DFT results

| Compound | Case | Method | Remark | Result |
|---|---|---|---|---|
| P-4m2 phase of GaAlAs2 with magnesium substituted for 6.25% of its aluminum atoms (6.8×10²⁰ dopants per cm³) | chemically ordered alloy, periodic neutral impurities, r2SCAN lattice of the undoped host, spin-orbit coupling neglected | TASK on r²SCAN geometries | not checked against measurements | dopant scattering potential for holes (rms matrix element times cell volume, between states 0.55 Å⁻¹ apart and 0.21 eV from the band edge) 2 eV Å³ |
| F-43m SiGe with [Be_Ge] = 1.5×10²¹ cm⁻³ (6.25% of Ge sites) | chemically ordered alloy, periodic neutral impurities, r2SCAN lattice of the undoped host, spin-orbit coupling neglected | HSE06 on r²SCAN geometries | not checked against measurements | dopant scattering potential for holes (rms matrix element times cell volume, between states 0.80 Å⁻¹ apart and 0.36 eV from the band edge) 100 eV Å³ |
| GaP (F-43m) with Si on 6.25% of the P sites (1.5×10²¹ cm⁻³) | periodic array of neutral dopants, at the undoped r2SCAN lattice, no spin-orbit coupling | TASK on r²SCAN geometries | not checked against measurements | dopant scattering potential for holes (rms matrix element times cell volume, between states 0.81 Å⁻¹ apart and 0.29 eV from the band edge) 130 eV Å³ |
| AlSb:C (F-43m, N_C = 2.7×10²⁰ cm⁻³, 1.56% of Sb sites) | neutral dopants in a periodic supercell, lattice constants fixed at the undoped r2SCAN+rVV10 values, without SOC | LAK on r²SCAN geometries | not checked against measurements | dopant scattering potential for holes (rms matrix element times cell volume, between states 0.44 Å⁻¹ apart and 0.16 eV from the band edge) 13 eV Å³ |
| 2H-MoTe2 (space group P63/mmc) with V replacing 2% of the Mo atoms (2.6×10²⁰ cm⁻³) | layered crystal in bulk form, neutral dopant superlattice, r2SCAN+rVV10 cell parameters of the undoped host, SOC excluded | r²SCAN on r²SCAN+rVV10 geometries | not checked against measurements | dopant scattering potential for holes (rms matrix element times cell volume, between states 1.08 Å⁻¹ apart and 0.10 eV from the band edge) 37 eV Å³ |
| P-4m2 phase of InAlP2 with magnesium substituted for 6.25% of its indium atoms (6.8×10²⁰ dopants per cm³) | chemically ordered alloy, periodic neutral impurities, r2SCAN lattice of the undoped host, spin-orbit coupling neglected | HSE06 on r²SCAN geometries | not checked against measurements | dopant scattering potential for holes (rms matrix element times cell volume, between states 0.55 Å⁻¹ apart and 0.19 eV from the band edge) 35 eV Å³ |
| AlAs (F-43m) with C on 6.25% of the As sites (1.4×10²¹ cm⁻³) | periodic array of neutral dopants, at the undoped r2SCAN lattice, no spin-orbit coupling | r2SCAN | not checked against measurements | dopant scattering potential for holes (rms matrix element times cell volume, between states 0.78 Å⁻¹ apart and 0.18 eV from the band edge) 62 eV Å³ |
| F-43m ZnTe with [Sb_Te] = 1.1×10²¹ cm⁻³ (6.25% of Te sites) | neutral dopants in a periodic supercell, lattice constants fixed at the undoped r2SCAN+rVV10 values, without SOC | LAK on r²SCAN geometries | not checked against measurements | dopant scattering potential for holes (rms matrix element times cell volume, between states 0.73 Å⁻¹ apart and 0.23 eV from the band edge) 160 eV Å³ |
| CdTe:Na (F-43m, N_Na = 4.5×10²⁰ cm⁻³, 3.12% of Cd sites) | neutral dopants in a periodic supercell, lattice constants fixed at the undoped r2SCAN+rVV10 values, without SOC | TASK on r²SCAN geometries | not checked against measurements | dopant scattering potential for holes (rms matrix element times cell volume, between states 0.48 Å⁻¹ apart and 0.18 eV from the band edge) 42 eV Å³ |
| Mg-substituted Ge (Fd-3m, dopant site fraction 3.12%, dopant density 1.4×10²¹ cm⁻³) | periodically repeated neutral dopants, lattice constants fixed at the undoped r2SCAN values, no SOC, L-point conduction band edge | LAK on r²SCAN geometries | not checked against measurements | dopant scattering potential for holes (rms matrix element times cell volume, between states 0.78 Å⁻¹ apart and 0.40 eV from the band edge) 180 eV Å³ |
| P-4m2 GaAlAs2 doped with 1.4×10²¹ cm⁻³ Be (12.5% of the Al sites) | chemically ordered alloy, periodic neutral impurities, r2SCAN lattice of the undoped host, spin-orbit coupling neglected | TASK on r²SCAN geometries | not checked against measurements | dopant scattering potential for holes (rms matrix element times cell volume, between states 0.78 Å⁻¹ apart and 0.23 eV from the band edge) 36 eV Å³ |